DFT results

compound; system; theory; remark; result
amorphous HfO2 with 6.7 OH per nm²; "reaction HfCl4 → HfCl3* + Cl* at a full inhibitor layer of pivalic acid (bound by tBuCOOH + OH* → C5H9O2* + H2O; 3.3 per nm²), 1.19 nm² cell"; optB88-vdW//r2SCAN+rVV10; "not checked against measurements; a product has no bond to the surface, and might desorb; a surface atom is drawn up, over an unknown barrier; one patch of a glass that a learned potential made"; reaction energy (from the separated reactants to the adsorbed products) -0.32 eV
(101) face of α-cristobalite (SiO2) bearing 4.9 OCH3 groups per square nanometer; reaction HfCl4 → HfCl3* + Cl* (opening one of the surface's Si-O bonds), 1.63 nm² cell, gas at 10 Pa; transition-state theory on ωB97M-V//r2SCAN+rVV10; "r2SCAN+rVV10 missed its lab check on sticking probabilities; a higher saddle may lie on the way; with estimated vibrations"; log10 of the rate constant of the reaction from the adsorbed state in s⁻¹ (250 °C) -5.1
bare TiN(100); "reaction [C2H3O2]* + Mo(CO)6 → [C2H3O2]Mo(CO)5* + CO at a full inhibitor layer of acetic acid (bound by AcOH → C2H3O2* + ½ H2; 5.6 per nm²), 1.78 nm² cell, gas at 10 Pa"; transition-state theory on rev-vdW-DF2//r2SCAN+rVV10; "not checked against measurements; other bonds change too; with estimated vibrations"; "Arrhenius activation energy of the reaction from the adsorbed state (250 °C) 2.33 eV; log10 of the rate constant of the reaction from the adsorbed state in s⁻¹ (250 °C) -11.8; log10 of the reverse rate constant in s⁻¹ (250 °C) 5.8; log10 of the reaction probability per collision (250 °C) -25.8"